Simulation summary

Q: What does rev-vdW-DF2 give for the reaction CH3N(CH2)CH2CH2N(CH3)CH3* → CH3N(CH)CH2CH2N(CH3)CH3* + H* on Al-terminated Ni2Al3(10-11) (remark: not checked against measurements)?
A: The reaction energy at infinite separation of the adsorbed species is 0.09 eV.